Calculations on an In atom (bonded to 5 O; 3.94 Å from the defect) at interstitial H (charge +1; as a hydroxyl; nearest metals Ga at 2.4 Å, Ga at 2.6 Å, Zn at 2.6 Å, Zn at 2.9 Å and Ga at 3.0 Å) in low-density a-InGaZnO<sub>4</sub> (ρ = 5.53 g/cm³) with LAK on r²SCAN geometries (remark: such values missed their lab check, which had only other elements; a learned potential made the glass) yield a ¹¹⁵In quadrupolar coupling constant C_Q of 218 MHz.